Calculations on Y3C (R-3m) with DFT-r2SCAN yield a formation energy of -0.26 eV per atom.

With DFT-r2SCAN, we obtain for Sr2PtGa3 (Fmmm) a nearest neighbours (Pt–Ga) of 2.49 Å, a nearest neighbours (Sr–Pt) of 3.28 Å and a nearest neighbours (Sr–Ga) of 3.34 Å.

With DFT-r2SCAN, we obtain for BaZrPt (P4/nmm) a resistivity times mean free path along worst axis of 24.2 ×10⁻¹⁶ Ω m².

Calculations on Cs2YbBr4 (I4/mmm) with r2SCAN+rVV10 yield an electron density of states mass of 0.36 m_e, an effective density of conduction states at 300 K of 5.5e+18 per cm³, a distance to the next conduction band of 0.32 eV, a hole density of states mass of 36 m_e, an effective density of valence states at 300 K of 5.4e+21 per cm³ and a distance to the next valence band of 0.00 eV.

With DFT-r2SCAN, we obtain for Nd2SnS5 (Pbam) a bulk over shear modulus of 1.98, a longitudinal sound speed of 4.89 km/s, a transverse sound speed of 2.69 km/s, a mean sound speed of 2.99 km/s, a Debye temperature of 317 K and a minimum lattice thermal conductivity of 0.72 W/(m K).

Calculations on TlSmW2O8 (C2/c) with DFT-r2SCAN yield a formation energy of -2.58 eV per atom.

Calculations on CaPd4In3 (P4/mmm) with DFT-r2SCAN yield a resistivity times mean free path along worst axis of 11.2 ×10⁻¹⁶ Ω m².

Calculations on La4RuAl (C2/c) with DFT-r2SCAN yield a nearest neighbours (La–Ru) of 2.79 Å and a nearest neighbours (La–Al) of 3.26 Å.

With r2SCAN+rVV10, we obtain for La7SiBi2N2 (I4/mmm) a field gradient Vzz (N) of 0.12 ×10²¹ V/m², a field gradient's asymmetry (N) of 0.00, a quadrupole coupling size (N) of 0.057 MHz and a highest NQR line (N) of 0.043 MHz.

With DFT-r2SCAN, we obtain for Ag3CrTi3S8 (R-3m) a plasma frequency of 1.65 eV, a rms Fermi velocity of 3.05 ×10⁵ m/s, a resistivity times mean free path of 56.8 ×10⁻¹⁶ Ω m², a lowest plasma frequency of 0.58 eV, a highest plasma frequency of 1.97 eV and a resistivity times mean free path along best axis of 39.7 ×10⁻¹⁶ Ω m².

With r2SCAN+rVV10 shifted to the HSE06 gap, we obtain for CeBr2Cl2 (P2/c) a refractive index at 589 nm (at 32° from a) of 2.09, a refractive index at 589 nm (along b) of 2.58 and a refractive index at 589 nm (at 51° from c) of 2.67.

Calculations on LaMgIrSi2 (I-4m2) with DFT-r2SCAN yield a formation energy of -0.77 eV per atom.

Calculations on RbPuCl5 (C2/c) with r2SCAN+U yield a sizes of spin moments (with spin-orbit coupling, Pu) of 3.65 μB and a net spin moment (with spin-orbit coupling) of 3.85 μB per formula unit.

Calculations on monoclinic NaNiO2 with r2SCAN+U yield an electrons per atom (filled shells, Ni 3d) of 8.1, a band centre from the valence band top (filled shells, Ni 3d) of -3.52 eV, an electrons per atom (filled shells, O 2p) of 5.1 and a band centre from the valence band top (filled shells, O 2p) of -3.10 eV.

With DFT-r2SCAN, we obtain for Sc2InC MAX phase a shear modulus of 61.4 GPa, a Young's modulus of 150 GPa, a Poisson ratio of 0.22, a density of 4.85 g/cm³, a hydrostatic bulk modulus of 90.1 GPa and a universal anisotropy index of 0.29.

With r2SCAN+rVV10, we obtain for PrSBr (P21/c) a volume of 28.7 Å³ per atom.

With DFT-r2SCAN, we obtain for MgMo6S8 (R-3) a formation energy of -0.89 eV per atom.

Calculations on TlPuSe4 (P4/nbm) with r2SCAN+rVV10 yield an electrons per atom (filled shells, Se 4p) of 4.2 and a band centre from the valence band top (filled shells, Se 4p) of -3.17 eV.

With DFT-r2SCAN, we obtain for Fr3Am(PO4)2 (P-3m1) a hole mass (in the ab plane) of 18 m_e.

Calculations on Ba2Pt4CuGe3 (P-4m2) with DFT-r2SCAN yield an absorption of a small sphere in water (400 to 700 nm) of 23 μm²/μm³ and an absorption of a small sphere in water (700 to 1350 nm) of 7.4 μm²/μm³.

With DFT-r2SCAN, we obtain for Mn3C2 (R-3c) a field gradient Vzz (Mn) of -2.59 ×10²¹ V/m², a field gradient's asymmetry (Mn) of 0.39, a quadrupole coupling size (Mn) of 20.7 MHz, a highest NQR line (Mn) of 6.04 MHz, a field gradient Vzz (C) of 0.66 ×10²¹ V/m² and a field gradient's asymmetry (C) of 0.00.

With DFT-HSE06, we obtain for PdSbTe3 (C2/m) a computed band gap with spin-orbit coupling of 0.00 eV.

Calculations on CmSiS3 (P21/c) with DFT-r2SCAN yield a site moments (Cm) of 6.74 μB.

With DFT-r2SCAN, we obtain for HfNi4Pd (F-43m) an electrons per atom (filled shells, Hf 5d) of 3.1, a band centre from the Fermi level (filled shells, Hf 5d) of -2.77 eV, an electrons per atom (filled shells, Ni 3d) of 8.8, a band centre from the Fermi level (filled shells, Ni 3d) of -1.92 eV, an electrons per atom (filled shells, Pd 4d) of 9.3 and a band centre from the Fermi level (filled shells, Pd 4d) of -3.04 eV.

With r2SCAN+rVV10, we obtain for C11H11BrN2O2 (P21) an electron mass (at 2° from a) of 2.7 m_e and an electron mass (at 2° from the normal to the ab plane) of 12 m_e.

Calculations on CsRbNa2S2 (P4mm) with r2SCAN+rVV10 yield a hole mass (in the ab plane) of 1.8 m_e and a hole mass (along c) of 4.2 m_e.

Calculations on CsRb3Br4 (Pm-3m) with r2SCAN+rVV10 yield a formation energy of -1.98 eV per atom.

With DFT-r2SCAN, we obtain for NaTl2AgF6 (R3) a volume of 16.9 Å³ per atom.

Calculations on LaYIr2Ge4 (Immm) with DFT-r2SCAN yield a volume of 19.7 Å³ per atom.

Calculations on Y3WO7 (C2221) with DFT-HSE06 yield a computed band gap of 1.34 eV.

Calculations on Sr3Ga4Al2 (P-6m2) with DFT-r2SCAN yield a mean Bader charge (Sr) of 1.38 e and a mean Bader charge (Ga) of -1.03 e.

With DFT-r2SCAN, we obtain for La4Ga2Ge5 (P2/m) a reflectance (450 nm) of 48 %, a reflectance (550 nm) of 48 %, a reflectance (633 nm) of 52 % and a reflectance (650 nm) of 53 %.